DFT results

optPBE-vdW gives Ca2Al2Se5 in P-3m1, No. 164 a formation enthalpy of -1.40 eV atom⁻¹.